PBEsol gives In2AlBAs4 (space group #38) an elastic Debye temperature θ_D of 303.8 K.

rVV10 gives MoBr6 (space group #148) (remark: without LO-TO splitting) a top zone-centre optical mode of 217 cm⁻¹.

PBEsol gives Ti3Mo3C4N2 (space group #99) a V/N of 9.8 Å³/atom.

r2SCAN predicts that KMgCuS2 (space group #13) (at 4.5 GPa) has a d_max from Mg to its first coordination shell of 2.429 Å and a relative change in volume ΔV/V_0 of -13.42 %.

PBEsol gives NbOsAs (space group #216) a formation enthalpy of -0.27 eV per atom.

PBEsol gives CsBeAs (space group #12) (remark: doubtful) a direction-averaged hole mass m_h (harmonic mean) of 0.362 m0.

LDA predicts that Hf2Te (space group #139) has a D(E) averaged from about 0.2 eV below to about 0.2 eV above E_F of 0.773 states/eV per atom and an average Fermi velocity of 4.542 10⁵ m/s.

PBEsol+DMFT predicts that TaTiW (space group #74) has a largest long-lived d-shell local moment in the paramagnetic state of 0.139 μB, a max. instantaneous d moment of 1.603 μB and a quasiparticle mass renormalization of 1.061.

r2SCAN gives Ge2Sn5C (space group #38) a crystal density of 5.710 g/cc, a mean nearest-neighbor separation of 2.379 Å, a cell length a of 4.191 Å, a b-axis lattice constant of 7.335 Å, a lattice parameter c of 14.21 Å and an average bond length from Sn to its 2 closest atoms of 2.645 Å.

PBEsol+U predicts that CuNbVO6 (space group P1) has a maximum site-projected spin moment of 0.732 μB and a direction-averaged hole mass m_h (harmonic mean) of 1.986 m0.

optB88-vdW gives Rb2LiSb (space group #216) (remark: without LO-TO splitting) a top zone-centre optical mode of 170 cm⁻¹.

r2SCAN gives Be2ZnCd3Te6 (space group #1) a V/N of 29.3 Å³/atom.